| formula | space group | system | method | remark | result |
|---|---|---|---|---|---|
| wurtzite gallium mononitride | P63mc, No. 186 | Vac_Ga-Al_Ga complex, charge 0, spin 3/2, about Cs symmetry, nucleus: Ga with 4 N at 1.93 to 1.95 Å, 1.93 Å from the atom with the most spin, mean of 2 alike | DD-PBE0 on HSE06 geometries | - | CQ(⁶⁹Ga) -6.99 MHz; Voronoi spin population of the atom -0.002 electrons |
| monoclinic indium gallium zinc oxide | P2/m, No. 10 | Zn_Ga-Zn_Ga complex, Ga and Zn ordered in rows, charge +1, spin 3/2, about Cs symmetry, nucleus: Ga with 5 O at 1.84 to 2.15 Å, 3.97 Å from the atom with the most spin, mean of 2 alike | DFT-HSE06 | the sign means little, as η is near 1 | CQ(⁶⁹Ga) -18.9 MHz; asymmetry of the EFG tensor 0.93 |
| β-gallium sesquioxide | - | Cr_Ga, charge +1, spin 1, on the Ga site with 6 O at a mean 2.00 Å, about Cs symmetry, nucleus: Ga with 4 O at 1.82 to 1.89 Å, 3.32 Å from the atom with the most spin, mean of 2 alike | r2SCAN on HSE06 geometries | - | CQ(⁶⁹Ga) 22.6 MHz; Voronoi spin population of the atom 0.004 electrons |